Formula; Symmetry; Case; Theory; Remark; Largest principal self-force constant with all other atoms frozen [eV/Å²]; on-site force constant along the intermediate principal axis (all other atoms fixed) [eV/Å²]; on-site force constant along the softest direction (all other atoms fixed) [eV/Å²]
4H-SiC; P63mc, hexagonal; Mg–B complex (Mg_Si–B_Si), 4H polytype, charge -1, C1 symmetry, atom: the defect's B, with 4 C as neighbours; r2SCAN; the ground state's spin is unsure; 18.2; 15.2; 11.4